Calculated properties

antifluorite dilithium telluride
functional: DFT-r2SCAN
D$_{calc}$: 3.40 g cm⁻³
energy above the lowest-energy combination of other phases: -254 meV per atom
cohesive energy: 3.00 eV per atom
experiment: density = 3.39 g/cm³ (fluorite, X-ray), cohesive energy = 2.97 eV per atom (heats of formation)

ordered HgIn$_{0.75}$Ga$_{1.25}$S$_4$ [I$\bar{4}$, no. 82]
functional: DFT-r2SCAN
D$_{calc}$: 4.89 g cm⁻³
energy above the lowest-energy combination of other phases: 16 meV per atom
cohesive energy: 3.17 eV per atom

CrAl6 [Cmcm]
functional: DFT-r2SCAN
D$_{calc}$: 3.23 g cm⁻³
cohesive energy: 3.61 eV per atom
DOS at E$_F$: 0.398 per eV per atom

Mg$_2$Pt$_2$BiSb [I$\bar{4}$2d, no. 122]
functional: DFT-r2SCAN
D$_{calc}$: 9.83 g cm⁻³
energy above the lowest-energy combination of other phases: 7 meV per atom
cohesive energy: 3.96 eV per atom
DOS at E$_F$: 0.47 per eV per atom

KTlCO3 [C2/c]
functional: DFT-r2SCAN
D$_{calc}$: 5.15 g cm⁻³
energy above the lowest-energy combination of other phases: 10 meV per atom
cohesive energy: 4.74 eV per atom

ordered Hg$_{0.5}$Cd$_{0.5}$O [C2/m, no. 12]
functional: r2SCAN+rVV10
D$_{calc}$: 9.52 g cm⁻³
energy above the lowest-energy combination of other phases: -13 meV per atom
cohesive energy: 2.84 eV per atom

ThSnF6 [P21]
functional: DFT-r2SCAN
D$_{calc}$: 6.71 g cm⁻³
energy above the lowest-energy combination of other phases: 17 meV per atom
cohesive energy: 5.47 eV per atom

RhTaO$_4$ [I4$_1$md, no. 109]
functional: DFT-r2SCAN
D$_{calc}$: 8.58 g cm⁻³
cohesive energy: 6.31 eV per atom